First-principles data

RPBE//r2SCAN+rVV10 gives a neutral Be atom on Ga's site in clean GaAs(111)B-2×2 (1.66 nm² cell) (remark: r2SCAN+rVV10 missed its lab check) a segregation energy from the sixth atomic layer to the second atomic layer (negative if favourable) of -0.02 eV and a segregation energy from the sixth atomic layer to the fourth atomic layer (negative if favourable) of 0.05 eV.
ωB97M-V//r2SCAN+rVV10 predicts that a neutral Al atom on In's site in clean InAs(111)B-2×2 (1.92 nm² cell) (remark: r2SCAN+rVV10 missed its lab check) has a segregation energy from the sixth atomic layer to the second atomic layer (negative if favourable) of -0.10 eV and a segregation energy from the sixth atomic layer to the fourth atomic layer (negative if favourable) of 0.09 eV.